First-principles data

When AlMe2(OiPr) adsorbed on bare θ-TaN(0001), ending in Ta (molecular adsorbate, areal density 1.12 nm⁻²) is calculated with vdW-DF2 (remark: the surface is metastable, as it has a lower form; at best metastable, as a reacted form is lower in r2SCAN+rVV10), the shortest adsorbate–surface O–Ta distance is 2.11 angstrom.